Computed values

Ta2Co (No. 140)
functional: GGA-PBE
DOS within ~0.2 eV of EF: 0.891 states/eV per atom

fully lithiated graphite (LiC6)
functional: PBE+D3(BJ)
DOS within ~0.2 eV of EF: 0.158 states/eV per atom